DFT results

## bond cleavage in BH₃* to yield BH₂* and H* on Mo(321) with an acetylacetonate adlayer of 1.8 ligands nm⁻², 1.67 nm² cell, acac: acetylacetonate
optB88-vdW//rev-vdW-DF2 results
remark: not checked against measurements; the layer has a lower arrangement that the search missed
reaction energy relative to isolated adsorbed species, without coadsorbate interactions: -0.54 eV

## adsorbate-free GaAs(110), etch step (*As)2(*AsF)GaF → the surface without it + GaF(g) (GaF leaving; once the site has reacted with 1 F2), 1.35 nm² cell
HSE06-D3(BJ)//r2SCAN+rVV10 results
remark: not checked against measurements
energy change on reaction to the separated products: 2.70 eV
desorption energy E_des of the volatile product: 1.08 eV

## reaction Ta(NH2)Cp2* → Ta(NH2)(Cp)* + (Cp)* on N-terminated ε-TaN(10-11)
optB88-vdW//rev-vdW-DF2 results
remark: this method puts whole depositions too far uphill
reaction energy relative to isolated adsorbed species, without coadsorbate interactions: -0.87 eV

## decomposition of surface-bound SiH₃F to surface-bound SiH₃ and F on Si-terminated ZrSi₂(021) (c < a < b)
optB88-vdW//rev-vdW-DF2 results
remark: not checked against measurements
reaction energy relative to isolated adsorbed species, without coadsorbate interactions: -0.99 eV

## SiH₃Br* → SiH₂Br* + H* on the Si/Ti-terminated C54-TiSi₂(131) surface (lattice parameters a < b < c)
r2SCAN+rVV10//rev-vdW-DF2 results
remark: not checked against measurements
reaction energy relative to isolated adsorbed species, without coadsorbate interactions: -0.28 eV

## the reaction Al(CH3)3* → Al(CH3)2* + CH3* on Al/Co-terminated CoAl(110) precovered with 6.6 CH3 per nm², 0.91 nm² cell
rev-vdW-DF2 results
remark: this method puts whole depositions too far uphill; the layer rearranges into a higher form than its reference, and a lower one may exist; an adsorbed state may be short-lived
reaction energy relative to isolated adsorbed species, without coadsorbate interactions: 0.07 eV

## reaction Cu(vtms)* → Cu* + vtms* on Al/Cu-terminated θ-CuAl2(101), vtms: vinyltrimethylsilane, SiC5H12
optB88-vdW//rev-vdW-DF2 results
remark: this method puts whole depositions too far uphill
reaction energy relative to isolated adsorbed species, without coadsorbate interactions: -0.13 eV

## α-cristobalite SiO₂(101) slab with 4.9 single Si–OH groups per square nanometer of surface, reaction O-SiH2(NHtBu)* + O → O-SiH(NHtBu)* + OH (hydrogen abstraction by a radical; following O-H* + SiH2(NHtBu)2 → O-SiH2(NHtBu)* + tBuNH2; the grafted Si is bonded to one O of the surface), 1.63 nm² cell
rev-vdW-DF2//r2SCAN+rVV10 results
remark: not checked against measurements
reaction energy with reactants and products at infinite separation: -0.77 eV
ΔE (separated reactants → adsorbed products, before desorption): -1.03 eV
E_des of the gas-phase product: 0.27 eV

## *Zn(C₂H₅)₂Cl → *Zn(C₂H₅)₂ + *Cl over W(110)
optB88-vdW//rev-vdW-DF2 results
remark: this method puts whole depositions too far uphill; a bond is so stretched that an adsorbate may be little more than its pieces
reaction energy relative to isolated adsorbed species, without coadsorbate interactions: -1.56 eV

## Hf₂Si₂O₅N₂ with an amorphous structure, reaction Hf-O + HBr → Hf-Br + H-O of one molecule with one Hf-O bond, at one 2.02 Å bond picked for a low transition state, with the attacked Hf bonded to 3 O and 2 N, and the leaving O to 1 Si and 1 Hf at an angle of 104° to the bond
rev-vdW-DF2 on r2SCAN+rVV10 geometries results
remark: the same calculation in r2SCAN+rVV10 missed its lab check on reaction energies; a learned potential made the glass; the search is unsure in glasses with a metal; the attacked bond doesn't fully break
energy change on reaction, starting from the free gas and the gas-free glass (negative when favoured): 0.29 eV

## SiH₃CH₃* → SiH₂CH₃* + H* step on Si-terminated Mo₃Si(110) at a CO precoverage of 3.0 nm⁻², 1.35 nm² cell
optB88-vdW//rev-vdW-DF2 results
remark: not checked against measurements
reaction energy relative to isolated adsorbed species, without coadsorbate interactions: 0.03 eV

## decomposition of AlH(CH₃)₂* to AlH(CH₃)* + CH₃* on Br-covered Al/Sc-terminated Al₃Sc(111) at 8.6 Br/nm², 1.16 nm² cell
optB88-vdW//rev-vdW-DF2 results
remark: this method puts whole depositions too far uphill; an adsorbed state may be short-lived
reaction energy relative to isolated adsorbed species, without coadsorbate interactions: 0.79 eV

## reaction Hf(CH3O)(MeCp)(CH3)* → Hf(CH3O)(MeCp)* + CH3* on Hf/N-terminated HfN(100)
optB88-vdW//rev-vdW-DF2 results
remark: this method puts whole depositions too far uphill
reaction energy relative to isolated adsorbed species, without coadsorbate interactions: 0.13 eV

## InN(0001) with H background coverage around the reaction site, reaction AlCl3(g) + NH2* → NH(AlCl2)* + HCl(g) (exchange with a surface group; the two bonds swap partners) at a surface In atom, H on three top atoms in four, a neighbouring In bears H, 1.30 nm² cell
RPBE//r2SCAN+rVV10 results
remark: not checked against measurements; other bonds change too; the surface rearranged as it relaxed
energy of the separated products relative to the separated reactants: 0.34 eV
reaction energy ΔE, separated reactants → adsorbed products (before desorption): 0.38 eV
desorption energy of the gas-phase product: -0.03 eV

## loss of one H from SiHOC(CH₃)(CHC(CH₃)(O))* to form SiOC(CH₃)(CHC(CH₃)(O))* and H* on rhodium (100)
optB88-vdW//rev-vdW-DF2 results
remark: not checked against measurements
reaction energy relative to isolated adsorbed species, without coadsorbate interactions: -0.41 eV

## the reaction SiH3CH3* → SiH2CH3* + H* on Co/Si-terminated CoSi(100) precovered with 2.6 acac per nm², 1.56 nm² cell, acac: acetylacetonate
RPBE//rev-vdW-DF2 results
remark: not checked against measurements
reaction energy relative to isolated adsorbed species, without coadsorbate interactions: 0.70 eV

## CH₃Br(ads) → CH₃(ads) + Br(ads) on Si-terminated Mo₅Si₃(110)
r2SCAN+rVV10//rev-vdW-DF2 results
remark: not checked against measurements
reaction energy relative to isolated adsorbed species, without coadsorbate interactions: -1.94 eV

## otherwise clean GaSb(110) surface, reaction C2H5* + H* → C2H6(g) (recombinative desorption) at two bonded surface atoms (Ga-C2H5 and Sb-H), 1.58 nm² cell
HSE06-D3(BJ)//r2SCAN+rVV10 results
remark: not checked against measurements
E_rxn to fully separated products: -0.24 eV
reaction energy, final state = products on the surface before desorption: -0.56 eV
desorption energy of the gas-phase product: 0.32 eV

## amorphous silicon nitride with excess silicon and 13 at.% incorporated H (SiN:H, simulated as Si₅₂N₅₆H₁₆), reaction Si-H + HBr → Si-Br + H2 of one molecule with one Si-H bond, at one 1.5 Å bond picked for a low transition state and for a low product, with the attacked Si bonded to 1 H, 2 N and 1 Si, and the leaving H to 1 Si
rev-vdW-DF2 on r2SCAN+rVV10 geometries results
remark: the same calculation in r2SCAN+rVV10 missed its lab check on reaction energies; the glass is a bond-switching model
reaction energy (relative to the gas-phase molecule and pristine glass, by-product in the gas phase, negative if exothermic): -1.39 eV

## hydroxylated wurtzite ZnO (10-10) with terminal OH, bridging OH and H₂O densities of 3.0, 3.0 and 3.0 nm⁻² respectively, reaction O-H* + SiCl4 → O-SiCl3* + HCl (first ligand exchange), 1.34 nm² cell
r2SCAN+rVV10 results
remark: not checked against measurements; a surface atom is also pulled from its site
energy of the separated products relative to the separated reactants: 0.34 eV
desorption energy of the gas-phase product: 0.53 eV

## CH₃C(CH₂)CH₂(ads) → CH₂CCH₂(ads) + CH₃(ads) on η2-phase CuAl(001), Al/Cu-terminated, Miller indices referred to axes b < c < a
r2SCAN+rVV10//rev-vdW-DF2 results
remark: not checked against measurements
reaction energy relative to isolated adsorbed species, without coadsorbate interactions: 0.10 eV

## bare InAs(110), etch step (*AsF)(*F)2InF → the surface without it + InF3(g) (InF3 leaving; once the site has reacted with 3 F2), 1.57 nm² cell
r2SCAN+rVV10 results
remark: not checked against measurements
ΔE to the separated products: 2.22 eV
desorption energy of the volatile product: 2.23 eV

## the reaction CH3CHI* → CH2CHI* + H* on Pt(111)
rev-vdW-DF2 results
remark: not checked against measurements
reaction energy relative to isolated adsorbed species, without coadsorbate interactions: -0.01 eV

## reaction Al(MeCp)Cl* → AlCl* + (MeCp)* on Al-terminated D023-ZrAl3(110)
optB88-vdW//rev-vdW-DF2 results
remark: this method puts whole depositions too far uphill
reaction energy relative to isolated adsorbed species, without coadsorbate interactions: 0.26 eV